| crystal | symmetry | theory | result | experimental value |
|---|---|---|---|---|
| InVMo2O8 | P-3m1 | r²SCAN+U shifted to the HSE06 gap | RI at 589 nm (polarization ⊥ c) 2.14; refractive index n_c at 589 nm 2.11 | - |
| TaAlPtO6 | P42nm, tetragonal | r²SCAN shifted to the HSE06 gap | RI at 589 nm (polarization ⊥ c) 2.32; refractive index n_c at 589 nm 2.48 | - |
| Tm2Te4SO14 | P-1, triclinic | r²SCAN shifted to the HSE06 gap | n (λ = 589 nm, E at 18° to b) 1.95; refractive index at 589 nm at 41° to the c axis 2.02; n (λ = 589 nm, E at 19° to a) 2.06 | - |
| C8H6Br4 | P-1, triclinic | r²SCAN+rVV10 shifted to the HSE06 gap | n (λ = 589 nm, E at 19° to a) 1.72; n (λ = 589 nm, E at 32° to b) 1.95; refractive index at 589 nm at 27° to the c axis 2.10 | - |
| C18H26F12HgN2P2S2 | P-1, triclinic | r²SCAN+rVV10 shifted to the HSE06 gap | n (λ = 589 nm, E at 41° to a) 1.59; n (λ = 589 nm, E at 50° to b) 1.76; n (λ = 589 nm, E at 41° to b) 1.88 | - |
| CaFe3Si2O8(OH) | Pnma | r²SCAN+U shifted to the HSE06 gap | refractive index at 589 nm for light polarized along a 1.88; refractive index for 589 nm light polarised parallel to the b-axis 0.38; refractive index n_c at 589 nm 1.88 | refractive index 1.883 (ilvaite, at 589 nm, greatest principal value), refractive index 1.87 (ilvaite, at 589 nm, middle principal value) |
| HgTlKF6 | P312, trigonal | r²SCAN shifted to the HSE06 gap | RI at 589 nm (polarization ⊥ c) 1.56; refractive index n_c at 589 nm 1.51 | - |
| cobalt phosphoselenide | Pca21, orthorhombic | r²SCAN shifted to the HSE06 gap | refractive index at 589 nm for light polarized along a 5.09; refractive index for 589 nm light polarised parallel to the b-axis 5.26; refractive index n_c at 589 nm 4.99 | - |
| BeAgF3 | C2/c, monoclinic | r²SCAN shifted to the HSE06 gap | RI (589 nm, ⊥ bc plane) 1.52; refractive index for 589 nm light polarised parallel to the b-axis 1.54; refractive index n_c at 589 nm 1.56 | - |
| BaPuB2O6 | R-3, rhombohedral | r²SCAN shifted to the HSE06 gap | RI at 589 nm (polarization ⊥ c) 1.89; refractive index n_c at 589 nm 1.75 | - |
| TcCrPbO6 | P312, trigonal | r²SCAN shifted to the HSE06 gap | RI at 589 nm (polarization ⊥ c) 1.45; refractive index n_c at 589 nm 3.28 | - |
| TlCeIn2Cl6 | R3 | r²SCAN+U shifted to the HSE06 gap | RI at 589 nm (polarization ⊥ c) 1.84; refractive index n_c at 589 nm 1.82 | - |
| UPb2S4I | C2/m, monoclinic | r²SCAN+rVV10 shifted to the HSE06 gap | refractive index at 589 nm at 19° to the c axis 2.81; refractive index for 589 nm light polarised parallel to the b-axis 3.27; n (λ = 589 nm, E at 45° to a) 3.39 | - |
| Gd2CI2 | P-3m1 | r²SCAN+rVV10 shifted to the HSE06 gap | RI at 589 nm (polarization ⊥ c) 2.60; refractive index n_c at 589 nm 3.01 | - |
| C13H12ClNO3S | P-1, triclinic | r²SCAN+rVV10 shifted to the HSE06 gap | n (λ = 589 nm, E at 60° to a) 1.70; n (λ = 589 nm, E at 34° to a) 1.77; refractive index at 589 nm at 32° to the c axis 1.95 | - |
| NpLaCl6 | P-6, hexagonal | r²SCAN+rVV10 shifted to the HSE06 gap | RI at 589 nm (polarization ⊥ c) 1.86; refractive index n_c at 589 nm 1.90 | - |